Computed values

Compound	System	Method	Remark	Result
amorphous In-Ga-Zn oxide (In:Ga:Zn = 3:1:2)	O atom (bonded to 3 In and 1 Zn; 3.00 Å from the defect) at an O vacancy holding two H (charge +2; as one H on metal and a hydroxyl; the missing O was bonded to 4 In; nearest metals In at 2.1 Å, In at 2.3 Å, In at 2.3 Å, In at 2.6 Å and Ga at 3.5 Å)	r2SCAN	such values missed their lab check; a learned potential made the glass; the sign means little, as η is near 1	quadrupole coupling C_Q of ¹⁷O 2.40 MHz; field-gradient asymmetry η 0.92
a-InGaO (In:Ga = 1:1)	O atom (bonded to 2 In and 2 Ga; 2.74 Å from the defect) at interstitial H (charge -1; as a hydroxyl; nearest metals Ga at 2.3 Å, Ga at 2.6 Å, In at 2.6 Å, Ga at 2.6 Å and In at 2.7 Å)	r2SCAN	such values missed their lab check; a learned potential made the glass; metals trap two of the electrons, and in HSE06 such forms are almost never as stable as charge +1; includes a lasting rearrangement of the glass	quadrupole coupling C_Q of ¹⁷O -1.88 MHz; field-gradient asymmetry η 0.07
a-GaZnO (Ga:Zn = 1:1)	O atom (bonded to 3 Ga; 2.96 Å from the defect) at an O vacancy (charge 0; the missing O was bonded to 1 Ga and 2 Zn; nearest metals Ga at 1.5 Å, Zn at 1.6 Å, Zn at 1.7 Å, Zn at 3.5 Å and Zn at 3.6 Å)	HSE06 on r2SCAN geometries	such values missed their lab check; a learned potential made the glass	quadrupole coupling C_Q of ¹⁷O 5.84 MHz
a-InZnO (In:Zn = 1:2)	O atom (bonded to 1 In and 3 Zn; 3.55 Å from the defect) at an O vacancy holding one H (charge +1; as H on metal; the missing O was bonded to 4 Zn; nearest metals Zn at 1.9 Å, Zn at 1.9 Å, Zn at 2.0 Å, Zn at 2.5 Å and Zn at 3.5 Å)	LAK on r2SCAN geometries	such values missed their lab check; a learned potential made the glass	quadrupole coupling C_Q of ¹⁷O 3.17 MHz
amorphous In-Ga-Zn oxide (In:Ga:Zn = 1:4:1)	O atom (bonded to 1 In and 2 Ga; 2.71 Å from the defect) at an O vacancy holding one H (charge +1; as H on metal; the missing O was bonded to 1 In and 2 Ga; nearest metals Ga at 2.1 Å, In at 2.5 Å, Ga at 2.6 Å, Ga at 3.2 Å and Ga at 3.4 Å)	r2SCAN	such values missed their lab check; a learned potential made the glass	quadrupole coupling C_Q of ¹⁷O -4.57 MHz; field-gradient asymmetry η 0.68
amorphous In-Ga-Zn-O (In:Ga:Zn = 2:3:1)	O atom (bonded to 1 In and 3 Ga; 2.97 Å from the defect) at an O vacancy holding one H (charge +1; as H on metal; the missing O was bonded to 1 In, 1 Ga and 2 Zn; nearest metals Zn at 1.9 Å, Zn at 2.0 Å, Ga at 2.1 Å, In at 2.4 Å and In at 3.3 Å)	r2SCAN	such values missed their lab check; a learned potential made the glass	quadrupole coupling C_Q of ¹⁷O 3.06 MHz; field-gradient asymmetry η 0.44
Ga2O3 (amorphous)	O atom (bonded to 3 Ga at 1.83 to 1.91 Å) (the highest in coupling of 5 such), pristine structure from quench run 5	LAK on r2SCAN geometries	such values missed their lab check; a learned potential made the glass	quadrupole coupling C_Q of ¹⁷O 6.06 MHz
amorphous Ga-Zn oxide (Ga:Zn = 1:5)	O atom (bonded to 4 Zn; 3.22 Å from the defect) at an O vacancy (charge 0; the missing O was bonded to 1 Ga and 3 Zn; nearest metals Zn at 1.5 Å, Zn at 1.6 Å, Zn at 1.6 Å, Ga at 2.6 Å and Zn at 3.2 Å)	LAK on r2SCAN geometries	such values missed their lab check; a learned potential made the glass	quadrupole coupling C_Q of ¹⁷O -1.95 MHz
amorphous In-Ga-Zn oxide (In:Ga:Zn = 3:2:1)	O atom (bonded to 1 In, 2 Ga and 1 Zn; 2.34 Å from the defect) at an O vacancy holding one H (charge -1; as H on metal; the missing O was bonded to 1 In, 2 Ga and 1 Zn; nearest metals Ga at 1.8 Å, Ga at 2.2 Å, In at 2.5 Å, Ga at 3.0 Å and Zn at 3.2 Å)	r2SCAN	such values missed their lab check; a learned potential made the glass; it may ionize in a larger cell; metals trap two of the electrons, and in HSE06 such forms are almost never as stable as charge +1; includes a lasting rearrangement of the glass; the sign means little, as η is near 1	quadrupole coupling C_Q of ¹⁷O -3.19 MHz; field-gradient asymmetry η 0.90
amorphous In-Ga oxide (In:Ga = 2:1)	O atom (neighbours Ga at 1.92 Å (which has 3 O), In at 2.19 Å (6 O), In at 2.21 Å (5 O), In at 2.42 Å (6 O); 2.7 Å from the defect) at an O vacancy (charge 0; the missing O was bonded to 2 In and 2 Ga; nearest metals Ga at 1.6 Å, Ga at 1.7 Å, In at 2.6 Å, In at 2.8 Å and Ga at 3.4 Å)	LAK on r2SCAN geometries	such values missed their lab check; a learned potential made the glass; includes a lasting rearrangement of the glass	quadrupole coupling C_Q of ¹⁷O -3.09 MHz; field-gradient asymmetry η 0.57
a-InGaZnO4 obtained at a quenching rate of 3 K ps⁻¹	O atom (bonded to 2 Ga and 1 Zn; 3.82 Å from the defect) at interstitial H (charge +1; as a hydroxyl; nearest metals Ga at 2.4 Å, Zn at 2.5 Å, In at 2.9 Å, Zn at 3.0 Å and Ga at 3.3 Å)	r2SCAN	such values missed their lab check; a learned potential made the glass	quadrupole coupling C_Q of ¹⁷O 4.43 MHz; field-gradient asymmetry η 0.16
a-InZnO (In:Zn = 1:3)	O atom (bonded to 2 In and 2 Zn; 2.56 Å from the defect) at interstitial H (charge -1; as a hydroxyl; nearest metals Zn at 2.5 Å, Zn at 2.6 Å, Zn at 2.7 Å, Zn at 2.7 Å and In at 2.9 Å)	HSE06 on r2SCAN geometries	such values missed their lab check; a learned potential made the glass; it may ionize in a larger cell; metals trap two of the electrons, and in HSE06 such forms are almost never as stable as charge +1; includes a lasting rearrangement of the glass	quadrupole coupling C_Q of ¹⁷O -3.08 MHz